First-principles data

interstitial hydrogen near the interface between amorphous Al2O3 and monolayer MoS2, 0.3 Å into the monolayer MoS2 from interface 2, bonded to 1 O at charge +1, bonded to 1 S at charge -1, Fermi level at the VBM of monolayer MoS2, against H2 molecules / HSE06+D3(BJ) (remark: one site in one model; includes a wider rearrangement of the stack; its depth differs with its charge; not checked against measurements) / defect formation energy E_f for q = +1 -3.83 eV
bare Rh(111), C atom (in C8H24N4Ta; bonded to 3 H and N; one of 8 alike) of reacted Ta(NMe2)5 (split into C8H24N4Ta (on Rh) and C2H6N (on Rh)), coverage 1.01 per nm² / r2SCAN ΔSCF on r2SCAN+rVV10 geometries (remark: not checked against measurements; other products may be lower; the hole is probably overscreened in this small cell; a charge-transfer final state, so the main line may lie higher) / C 1s XPS chemical shift vs. C bonded to 3 H and N in gas-phase Ta[N(CH3)2]5 (adsorbate-free surface work function added) 0.58 eV
gas-phase reaction of Ru(CH2CHCH2)2 with CH4 giving the oxidative-addition product RuH(CH2CHCH2)2(CH3) / transition-state theory with Eckart tunneling on ωB97M-V//ωB97X-D3(BJ) (remark: this method missed its lab check on rates; may be far slower at low pressure) / log₁₀[k_∞(100 °C)/(cm³ molec⁻¹ s⁻¹)] -17.8 / log₁₀[k_∞(200 °C)/(cm³ molec⁻¹ s⁻¹)] -16.8 / log₁₀[k_∞(300 °C)/(cm³ molec⁻¹ s⁻¹)] -16.1 / log₁₀[k_∞(400 °C)/(cm³ molec⁻¹ s⁻¹)] -15.6
ZrHfO4 (space group Pc), V_Hf defect, total magnetic moment 1 μB for q = -1 and 0 μB for q = -2 / DD-r2SCAN (remark: the host also self-traps holes; from an extrapolated curve; such barriers missed their lab check, and real ones can be far lower) / classical hole capture barrier at charge -2 from the configuration coordinate diagram 0.10 eV